TaAg in Cmmm by PW91 (remark: doubtful: it includes the strain energy of another functional's geometry) => formation energy 0.3 eV per atom
HfTaC₂ in R-3m by SCAN (remark: doubtful: it includes the strain energy of another functional's geometry) => formation energy -0.9 eV per atom